Computed values

* orthorhombic Cs2Hg3S4 [No. 72]: r2SCAN+rVV10 shear modulus 13 GPa, Young modulus 33 GPa
* hexagonal LiYSi [No. 189], no spin: r2SCAN shear modulus 52 GPa, Young modulus 122 GPa
* monoclinic CuAuTe4 [No. 13]: r2SCAN+rVV10 shear modulus 26 GPa, Young modulus 65 GPa
* rhombohedral TiWC2 [No. 166]: r2SCAN shear modulus 230 GPa, Young modulus 557 GPa
* rhombohedral Li4SrEuPb2 [No. 166]: r2SCAN shear modulus 22.2 GPa, Young modulus 54 GPa
* hexagonal LuTiTaB6 [No. 187]: r2SCAN shear modulus 245.4 GPa, Young modulus 555 GPa
* rhombohedral Sc2Cu2Be15 [No. 166]: PBE shear modulus 95 GPa, Young modulus 223 GPa
* elpasolite cesium sodium yttrium fluoride [No. 225]: r2SCAN shear modulus 20.8 GPa, Young modulus 53 GPa